First-principles data

r2SCAN+D3(BJ) gives CdIn2SnAs4 (space group I-42m, #121) (remark: doubtful: it includes the strain energy of another functional's geometry) a formation energy from the elements of -0.28 eV atom⁻¹.
PET-OMat-S+D3(BJ) (machine-learned potential) predicts that SrMgAsI (space group R-3m) has a formation energy from the elements of -1.35 eV atom⁻¹.
GGA-PBEsol predicts that hexagonal ScRuSi has a formation energy from the elements of -0.96 eV atom⁻¹.
r²SCAN gives Sc4CSeS2 (space group P2/m) a formation energy from the elements of -1.79 eV atom⁻¹.
DFT-LDA gives Ag2Pd2SnSb (space group P4mm, #99) a formation energy from the elements of -0.20 eV atom⁻¹.
HSE gives In2Ga5N7 (space group R3m, #160) a formation energy from the elements of -0.30 eV atom⁻¹.
r2SCAN+D3(BJ) predicts that MoVS4 (space group P2/m, #10) has a formation energy from the elements of -0.92 eV atom⁻¹.
r²SCAN gives Sc3AuIn2Al3 (space group P-62m, #189) a formation energy from the elements of -0.59 eV atom⁻¹.
GGA-PBEsol predicts that Cd5SnS4Se2 (space group P-3m1, #164) has a formation energy from the elements of -0.52 eV atom⁻¹.
PET-MAD-S 1.6 (machine-learned potential) gives Zn2CdS2Se (space group P3m1, #156) a formation energy from the elements of -0.65 eV atom⁻¹.
r²SCAN gives BeHgZnS3 (space group P3m1, #156) a formation energy from the elements of -0.70 eV atom⁻¹.
r²SCAN gives PtRh2 (space group I4/mmm) a formation energy from the elements of -0.02 eV atom⁻¹.
DFT-LDA predicts that A15 Mo3Al has a formation energy from the elements of -0.26 eV atom⁻¹.
WC predicts that Ba2CaTa2O8 (space group R-3m, #166) has a formation energy from the elements of -3.08 eV atom⁻¹.
HSE predicts that LaSCl (space group Pnma, #62) has a formation energy from the elements of -2.48 eV atom⁻¹.
r2SCAN+rVV10 gives NbRh2 (space group P63/mmc, #194) a formation energy from the elements of -0.48 eV atom⁻¹.
r²SCAN gives Cu3SbS2Te2 (space group Cmm2, #35) a formation energy from the elements of -0.03 eV atom⁻¹.
PET-MAD-S 1.6 (machine-learned potential) gives ordered In0.25Ga0.5Al0.25P (space group Pmm2, #25) a formation energy from the elements of -0.52 eV atom⁻¹.
r²SCAN predicts that Cr3Si-type Mo3Sn has a formation energy from the elements of 0.05 eV atom⁻¹.
GGA-PBEsol predicts that ordered Cd0.4Zn0.6O (space group R3m, #160) has a formation energy from the elements of -1.24 eV atom⁻¹.
r²SCAN predicts that Hf2Nb2Zn (space group I4/mmm, #139) has a formation energy from the elements of -0.11 eV atom⁻¹.
PET-OMAD-S (machine-learned potential) predicts that Ti2TaW3 (space group Cmmm, #65) has a formation energy from the elements of 0.03 eV atom⁻¹.
GGA-PBEsol gives Al3Pt (space group Pm-3m, #221) a formation energy from the elements of -0.47 eV atom⁻¹.
MS-PBEl gives Mg6ZnGa (space group Pm-3, #200) a formation energy from the elements of -0.03 eV atom⁻¹.